Calculations on TiTaSb (001) in I4/mmm (thickness t = 21.4 Å) with BEEF-vdW (remark: doubtful: it includes the strain energy of another functional's geometry) yield a γ_surf of 0.82 J m⁻².
With r2SCAN meta-GGA, we obtain for Fe4Pt3Pd in P-1 a lattice parameter a of 3.881 angstrom, a lattice parameter b of 4.607 angstrom, a cell parameter along the c axis of 7.137 angstrom, a calculated density of 13.70 g/cm³, an average nearest-neighbor distance of 2.651 angstrom and an average bond length from Pd to its 12 closest atoms of 2.700 angstrom.
With r2SCAN meta-GGA, we obtain for Cu on the Pd site (Cu(Pd)) in TiPdZn2 in F-43m (1-in-8 replacement) (remark: doubtful) a substitution energy of 0.93 eV.
With r2SCAN meta-GGA, we obtain for Fe2Pt2PdNi3 in P4mm a mean density of states in a window of roughly ±0.4 eV centred on EF of 0.688 states/eV per atom, a spin polarization around the Fermi energy of -55.23 % and a highest spin moment of any atom of 3.363 μB.
With GGA-PBEsol, we obtain for Co4Ga3Ge in P4/mmm a formation energy of -0.28 eV atom⁻¹.
With HSE06 hybrid DFT, we obtain for La2FeAlO6 in C2/m (remark: not the ground state) a lattice parameter a of 9.436 angstrom, a lattice parameter b of 5.437 angstrom and a cell parameter along the c axis of 5.484 angstrom.
Calculations on BaMnPF (100) in P4/nmm (thickness t = 7.9 Å) with HSE06 hybrid DFT yield a net magnetization of 1.15 μ_B/atom.
With RS-DDH, we obtain for thoreaulite (Ta2SnO6) a calculated largest spacing between adjacent energy levels near the Fermi level of 3.393 eV and a calculated HOMO-LUMO energy gap ΔEHL of 3.393 eV.
With PET-OMat-S (machine-learned potential), we obtain for Zr4CN3 in P-3m1 a formation energy of -1.52 eV atom⁻¹.
With PBEsol+DMFT, we obtain for a neutral Pd-on-vanadium antisite defect (Pd(V)) in VPd2NiGe2 in P-4m2 (24-atom supercell) a largest long-lived d-shell local moment in the paramagnetic state of 1.657 μB and a maximum short-time (τ = 0) d-shell moment of 2.423 μB.
With HSE06 hybrid DFT, we obtain for Rh on the Sn site (Rh(Sn)) in K2NiF4-type Ba2SnO4 (1-in-5 replacement) (remark: doubtful) a calculated largest spacing between adjacent energy levels near the Fermi level of 1.832 eV.
With BEEF-vdW, we obtain for the neutral Ba vacancy (V(Ba)) in Ba2PdAu3Ga4 in P-4m2 (30-atom supercell) a mean density of states in a window of roughly ±0.4 eV centred on EF of 0.517 states/eV per atom.
With r²SCANh, we obtain for Br on the F site (Br(F)) (next to 2 Cd) in Rb2MgCdF6 in P4/mmm (1-in-18 replacement) a calculated largest spacing between adjacent energy levels near the Fermi level of 5.864 eV and a calculated HOMO-LUMO energy gap ΔEHL of 5.864 eV.
With HSE06 hybrid DFT, we obtain for a (100)-oriented slab of SrMgAg (~9 Å thick, indexed on the ordered crystal's axes, outermost Ag replaced by Cd) a vacuum work function of 3.03 eV.
With optPBE-vdW, we obtain for AlSb (100) in P4_2/mnm (thickness t = 11.2 Å) an electron affinity of 4.78 eV. Experimentally, AlSb (zincblende, F-43m) has an electron affinity of 3.65 eV.
Calculations on Y on the Zr site (Y(Zr)) in MgZrNb2O8 in P2 (1-in-4 replacement) with optPBE-vdW (remark: doubtful: it includes the strain energy of another functional's geometry) yield a substitution energy of 1.99 eV.